Simulation summary

Within PBEsol, ZrAs (space group P6_3/mmc) (initially NiAs-type) is found to have a heat of formation of -1.14 eV/atom.
KGaGeSe2S2 (space group C2) was studied in PBEsol, where its heat of formation equals -0.68 eV/atom.
Within PBEsol, Pd9AgAu2 (space group P-3m1) is found to have a heat of formation of -0.04 eV/atom.
NbAu2 (space group P6/mmm) was studied in RPA@r2SCAN, where its heat of formation equals -0.16 eV/atom.
ZrAuGe2 (space group P4/mmm) was studied in HSE06, where its heat of formation equals -0.39 eV/atom.
Within PET-OMAD-S (machine-learned potential), Re3Ru5 (space group P-6m2) is found to have a heat of formation of -0.05 eV/atom.
Within SevenNet-0 (machine-learned potential), MgZnSn2P3Sb (space group P1) is found to have a heat of formation of -0.20 eV/atom.
Ti2Zn2InGa (space group P-6m2) was studied in SCAN (remark: doubtful: it includes the strain energy of another functional's geometry), where its heat of formation equals -0.31 eV/atom.
Within MS1, Ca3GeF2 (space group Cmcm) is found to have a heat of formation of -2.20 eV/atom.
PtRuCuAl (space group P4_2/mmc) was studied in r2SCAN (remark: doubtful), where its heat of formation equals -0.45 eV/atom.
YZr2Rh3 (space group P4/mmm) was studied in SCAN, where its heat of formation equals -0.92 eV/atom.
γ-Ge3N4 (space group Fd-3m) was studied in PBEsol (remark: doubtful: two programs disagree under PBEsol), where its heat of formation equals -0.11 eV/atom. Experimentally, Ge3N4 (phase not stated) has a formation enthalpy of -15.1 kcal/mol (298 K).
Within r2SCAN, Cs2KAg3C6 (space group C2/m) is found to have a heat of formation of 0.27 eV/atom.
Within MACE-MPA-0 (machine-learned potential), WNb3C3 (space group R3m) is found to have a heat of formation of -0.42 eV/atom.
Within PBEsol, TaHfV2N4 (space group Pmm2) is found to have a heat of formation of -1.32 eV/atom.
Sr2AgP (space group R-3m) was studied in r2SCAN, where its heat of formation equals -0.77 eV/atom.
RuRh2Al3 (space group P4/mmm) was studied in PET-OMAD-S (machine-learned potential), where its heat of formation equals -0.97 eV/atom.
Li3AgSr4As4 (space group I-42m) was studied in LDA, where its heat of formation equals -1.07 eV/atom.
Within PET-MAD-S 1.6 (machine-learned potential), spinel Sc2MgSe4 (space group Fd-3m) is found to have a heat of formation of -1.84 eV/atom.
Within PBEsol, CdPtNiPb (space group F-43m) is found to have a heat of formation of 0.04 eV/atom.
LiCd2GaTe4 (space group I-42m) was studied in optB88-vdW, where its heat of formation equals -0.52 eV/atom.
Within WC, BaHSI (space group P6_3mc) is found to have a heat of formation of -1.51 eV/atom.
Within vdW-DF-cx, LaAu2ZnGa (space group I-4m2) (remark: doubtful: it relaxed to a cell whose proportions differ from the given one's by over 8%) is found to have a heat of formation of -0.59 eV/atom.
Within rev-vdW-DF2, Ba2MgInAl6 (space group C222) (remark: doubtful: it includes the strain energy of another functional's geometry) is found to have a heat of formation of -0.29 eV/atom.
Within PBEsol, GaAlAsSb (space group Pmm2) is found to have a heat of formation of -0.21 eV/atom.
Within HSE06, In3GaP4 (space group R-3m) is found to have a heat of formation of 0.00 eV/atom.
Within LDA, Na2Cu2ZrTe4 (space group C2/m) (remark: doubtful: it includes the strain energy of another functional's geometry) is found to have a heat of formation of -0.61 eV/atom.
CaMg2Te3 (space group P-3m1) was studied in WC (remark: doubtful: it includes the strain energy of another functional's geometry), where its heat of formation equals -1.10 eV/atom.
Within SevenNet-l3i5 (machine-learned potential), W3Rh (space group Pm-3m) is found to have a heat of formation of 0.06 eV/atom.
Within PBEsol, Zn2PbSiSbP3 (space group P1) is found to have a heat of formation of -0.05 eV/atom.
Within PBEsol, LiCN (space group R3m) is found to have a heat of formation of -0.20 eV/atom. Measurements on LiCN (Pnma) find a formation enthalpy of -121 kJ/mol.
Hf4PdCu (space group P4/mmm) was studied in HSE06, where its heat of formation equals -0.35 eV/atom.